DFT-HSE06 run on GaAs, N replacing As adjacent to O replacing As (N_{As}–O_{As}), charge 0, spin 1/2, about Cs symmetry, nucleus: As with 4 Ga at 2.45 to 2.48 Å, 5.65 Å from the atom with the most spin (remark: this charge is never the stable one; the isotropic part lacks core polarization; in a test radical the isotropic part was over 25% off the all-electron value) finished: principal ⁷⁵As hyperfine value (smallest in size) = 23.5 MHz, principal ⁷⁵As hyperfine value (middle in size) = 24.0 MHz, principal ⁷⁵As hyperfine value (largest in size) = 40.1 MHz